Computed values

barium copper sulfide (BaCuS2) (P4/nmm) was studied in r2SCAN+rVV10, where its heat of formation equals -1.39 eV per atom.
Within r2SCAN+rVV10, NaY2AgSe4 (P2/m) is found to have a heat of formation of -1.69 eV per atom.
Within r2SCAN+rVV10, Br3In5Se5 (P3m1) is found to have a heat of formation of -0.76 eV per atom.
thallium silver bismuth telluride (Tl3Ag2BiTe4) (C2/m) was studied in r2SCAN+rVV10, where its heat of formation equals -0.26 eV per atom.
GeHKSi (P3m1) was studied in r²SCAN, where its heat of formation equals -0.19 eV per atom.
LaNiPdAl5 intermetallic (Imm2) was studied in PBEsol, where its heat of formation equals -0.66 eV per atom.
Within r²SCAN, HgZn3Al2 intermetallic (P63/mmc) is found to have a heat of formation of 0.11 eV per atom.
Within r²SCAN, CaAl2C2 (P-3m1) is found to have a heat of formation of -0.36 eV per atom.
YBrF (R-3m) was studied in optB86b-vdW, where its heat of formation equals -2.64 eV per atom.
Within r²SCAN, ClSbSn2 (R-3m) is found to have a heat of formation of -0.31 eV per atom.
CI2Sc2 (P-3m1) was studied in r2SCAN+rVV10, where its heat of formation equals -1.10 eV per atom.
SrPb5Sn2 intermetallic (I4/mmm) was studied in PBEsol, where its heat of formation equals -0.17 eV per atom.
TaRh intermetallic (P4/mmm) was studied in PBEsol, where its heat of formation equals -0.48 eV per atom.
Within HSE06+D3, BrIPd (Pmn21) is found to have a heat of formation of -0.33 eV per atom.
Within r2SCAN+rVV10, thallium bismuth sulfide (TlBiS2) (P4/nmm) is found to have a heat of formation of -0.44 eV per atom.
Within r²SCAN, O9P2Th2 (Cmce) is found to have a heat of formation of -3.29 eV per atom.
hafnium molybdenum rhodium germanide (HfMoRh2Ge2) (P21/m) was studied in r²SCAN, where its heat of formation equals -0.64 eV per atom.
tantalum rhenium oxide (TaReO6) (R3) was studied in r²SCAN, where its heat of formation equals -2.26 eV per atom.
sodium protactinium nitride (NaPaN2) (R-3m) was studied in r2SCAN+rVV10, where its heat of formation equals -1.46 eV per atom.
HNa3O (Pm-3m) was studied in r²SCAN, where its heat of formation equals -0.82 eV per atom.
cesium rubidium thorium phosphide (Cs3Rb2ThP3) (C2/m) was studied in r2SCAN+rVV10, where its heat of formation equals -0.67 eV per atom.
Within HSE06, gamma-BrCu is found to have a heat of formation of -0.51 eV per atom. When it is measured, the formation enthalpy is -25.1 kcal/mol, or -0.544 eV/atom (sphalerite, 298 K).
Within PBEsol, LaRuSn intermetallic (P4/nmm) is found to have a heat of formation of -0.52 eV per atom.
tin selenide (SnSe) (Cmc21) was studied in r2SCAN+rVV10, where its heat of formation equals -0.47 eV per atom. When SnSe (Pnma) is measured, the formation enthalpy is -88.7 kJ/mol.
B2CdO6Zr (R-3) was studied in r2SCAN+rVV10, where its heat of formation equals -2.75 eV per atom.
nickel iron titanium oxide (NiFe2TiO6) (R3) was studied in r2SCAN+U, where its heat of formation equals -2.07 eV per atom.
LaPdSi3 (I4mm) was studied in r²SCAN, where its heat of formation equals -0.73 eV per atom.
BF5Hg4 (P1) was studied in optB86b-vdW, where its heat of formation equals -1.67 eV per atom.
Within LDA, LuSi (Cmcm) is found to have a heat of formation of -0.88 eV per atom.
Within r2SCAN+rVV10, BeHI (P212121) is found to have a heat of formation of -0.36 eV per atom.
BH3O3 (R-3) was studied in r2SCAN+rVV10, where its heat of formation equals -1.63 eV per atom. When BH3O3 (triclinic, P-1) is measured, the formation enthalpy is -1.6202 eV/atom (298 K).
Within r²SCAN, hafnium indium sulfide (Hf2InS) (P-6m2) is found to have a heat of formation of -0.93 eV per atom.